According to r2SCAN+rVV10 shifted to the HSE06 gap, C24H30Cd2N2O10 (P-1) has an E$_{onset}$ (direct absorption, α = 1/μm) of 5.38 eV, a calculated onset–gap separation (E$_{onset}$ − E$_{gap}$) of 0.04 eV, an E$_{onset}$ (direct absorption, α = 10/μm) of 5.60 eV, an α$_{direct}$ at λ = 589 nm of 0.00 per μm and a theoretical maximum power conversion efficiency of a 0.5 μm thick solar cell from direct absorption of 0.0 %.

At the r2SCAN+U shifted to the HSE06 gap level, CrNiMg$_6$O$_8$ (P4/mmm, tetragonal) shows an E$_{onset}$ (direct absorption, α = 1/μm) of 2.95 eV, a calculated onset–gap separation (E$_{onset}$ − E$_{gap}$) of 0.34 eV, an E$_{onset}$ (direct absorption, α = 10/μm) of 3.12 eV, an α$_{direct}$ at λ = 589 nm of 0.00 per μm and a theoretical maximum power conversion efficiency of a 0.5 μm thick solar cell from direct absorption of 4.8 %.